## double perovskite Ba₂CaTeO₆, (110)-oriented surface, terminated by 2 O over Ba₂CaTeO₂, from the bulk band edges
r2SCAN results
ionization potential: 6.01 eV

## HfTiTe4 in P2/m
r²SCAN+rVV10 results
calculated layer band gap: 0.00 eV